First-principles data

FeCo2NiB2 (Cm) by DFT-PBE -> calculated energy band gap 0.00 eV
ordered Zr0.125Ti0.875Si (Pmmm) by PET-OMAD-S (machine-learned potential) -> incompressibility 130 GPa
ordered Sn0.5Ge0.5Se0.5Te0.5 (Amm2), (001) in-plane biaxial strain of -2.25% by SevenNet-l3i5 (machine-learned potential) -> strain energy per atom 10.84 meV per atom, mean in-plane stress σ∥ (positive = tensile) -2.774 GPa
elpasolite Cs2NaScCl6 by PET-MAD-S 1.6 (machine-learned potential) -> atomic volume 28.9 Å3/atom
Ta2NbSi6 (C222) by DFT-PBEsol (remark: doubtful: it includes the strain energy of another functional's geometry) -> formation energy per atom -0.60 eV/atom
Bi2RuFeO6 (R3), uniaxial strain ∥ [0001]: +1.5% by DFT (LDA) -> DOS near EF (about ±0.2 eV) 0.780 states/eV per atom, spin polarization ratio near the Fermi energy 17.67 %, largest local spin magnetic moment μ_spin 3.543 μ_B
SnSi11 (C222), P = 3 GPa by GFN1-xTB (tight binding) -> DOS near EF (about ±0.4 eV) 0.498 states/eV per atom
Ti3MoRuCo (P4mm), +1% biaxial strain in the (001) plane by DFT-PBEsol -> DOS near EF (about ±0.2 eV) 0.794 states/eV per atom, spin polarization ratio near the Fermi energy -8.44 %, largest local spin magnetic moment μ_spin 0.408 μ_B
SbB5P6 (Amm2) by GFN1-xTB (tight binding) -> atomic volume 17.1 Å3/atom
Ca2CdSnF8 (P4mm) by optB88-vdW -> CBM effective mass 0.79 mₑ
SbVTe4 (P-6m2) by DFT (LDA) -> magnetic moment 0.13 μB/atom
ordered AlAs0.5Sb0.5 (R3m) by DFT-PBEsol -> calculated energy band gap 0.31 eV